formula & space group & functional & net magnetization [μB per atom] \\
\hline
Pd3Pb2Te & Cmcm & r2SCAN & 0.0 \\
TaMnFe & Imma & r2SCAN & 1.2 \\
Mn$_5$FeSi$_2$ & P$\bar{4}$m2 & r2SCAN & 0.2 \\
Rb$_2$CuPdCl$_6$ & P2$_1$ & r2SCAN+rVV10 & 0.1 \\
RbMnCrS$_2$ & Cccm & r2SCAN & 0.0 \\
CuFeI$_4$ & I$\bar{4}$ & r2SCAN+rVV10 & 0.0 \\
FrTaCl6 & C2/c & rev-vdW-DF2 & 0.0 \\
CuGa$_2$PN$_4$ & I$\bar{4}$ & r2SCANh & 0.0 \\